Calculated properties

formula, case, theory, remark, "relative Gibbs energy of the post-reaction complex (25 °C, separated reactants as zero) [kJ/mol]"
the aqueous cleavage of the Al-P bond of AlCl2(H2O)-PH2 (a cluster model of AlP) by HBr, "3 further explicit waters, etchant at 1 mol/L, its parts already together, a path on which the metal first binds the new group", ωB97M-V/C-PCM//B3LYP-D4, this method missed its lab check; includes the metal's uptake of water; the metal may hold too few waters, -87.3
cleavage of the Ti–O bond by aqueous HF₂⁻ in the Ti(OH)₃-OTi(OH)₃ cluster model of TiO₂, "4 additional explicit water molecules, 1 M etchant, pathway in which the metal first binds the incoming group", ωB97M-V/SMD//B3LYP-D4, "this method missed its lab check; includes the metal's uptake of water; the metal may hold too few waters; forms with a further bridge, which can be much lower, were left out", -26.8
"aqueous cleavage of the Sn-O bond of Sn(OH)3-OZn(OH)(H2O)2 (a cluster model of an oxide of In, Ga, Zn or Sn, such as IGZO or ITO) by oxalic acid", "3 additional explicit water molecules, 1 M etchant, pathway in which the metal first binds the incoming group", LC-ωPBE-D3(BJ)/SMD//B3LYP-D4, "this method missed its lab check; includes the metal's uptake of water; the metal may hold too few waters; forms with a further bridge, which can be much lower, were left out", -166.6
wet-etch reaction in which aqueous OH⁻ breaks the Ge-Ge bond of germanium modeled as a Ge(GeH₃)(OH)₂-GeH₃ cluster, "1 M etchant, 2 more waters treated explicitly, associative channel", ωB97M-V/SMD//B3LYP-D4, this method missed its lab check, -12.3
cleavage of the Ga-O bond in Ga(OH)₂(H₂O)-OSi(OH)₃ (a model cluster for Ga silicate) by aqueous HF, "3 additional explicit water molecules, 1 M etchant, pathway in which the metal first binds the incoming group", r2SCAN-D4/SMD//B3LYP-D4, "this method missed its lab check; includes the metal's uptake of water; the metal may hold too few waters; forms with a further bridge, which can be much lower, were left out", -28.5
the aqueous cleavage of the Si-Ge bond of Si(GeH3)(OH)2-GeH3 (a cluster model of SiGe) by F⁻, "1 further explicit water, etchant at 1 mol/L, associative path", ωB97M-V/C-PCM//B3LYP-D4, "this method missed its lab check; with so few waters the separated reactants lie too high, so the etchant seems too reactive", -88.7
HF/HCl attack on the Si–O bond of Si(NH₂)(OH)₂–OSiH₃ (SiON cluster model) in water, "explicit solvation by 3 extra waters, 1 molar etchant in preassociated form, associative channel", r2SCAN-D4/SMD//B3LYP-D4, this method missed its lab check, -37.4
Si-O bond-breaking step in wet etching of SiO₂ (modeled by the SiF₃-OSiH₃ cluster) by liquid water, "no explicit water beyond the model, etchant concentration 1 mol·L⁻¹, associative mechanism", r2SCAN-D4/SMD//B3LYP-D4, this method missed its lab check, 17.1
aqueous Si-O scission with H₃PO₄ as the etching species (Si(OH)F₂-OSiH₃ cluster for SiO₂), "no explicit water beyond the model, etchant concentration 1 mol·L⁻¹, associative mechanism", ωB97M-V/C-PCM//B3LYP-D4, this method missed its lab check, 43.4
Si-O bond rupture in Si(OH)F₂-OH by HF accompanied by HCl in aqueous solution, "explicit solvation by 3 extra waters, 1 molar etchant in preassociated form, associative channel", LC-ωPBE-D3(BJ)/SMD//B3LYP-D4, this method missed its lab check, 8.3
"GeH₂(OH)-TeGeH₃ + Br₂ reaction in water (Ge–Te bond oxidation, cluster model of GeTe)", "stepwise oxidation mechanism, 3 additional explicit waters, etchant concentration 1 mol/L", ωB97M-V/C-PCM//B3LYP-D4, this method missed its lab check, -139.1
cleavage of the Si–Si bond in the Si cluster model Si(SiH₃)(OH)₂-SiH₃ by aqueous F⁻, "1 M etchant, 6 more waters treated explicitly, associative channel", ωB97M-V/C-PCM//B3LYP-D4, this method missed its lab check, -100.7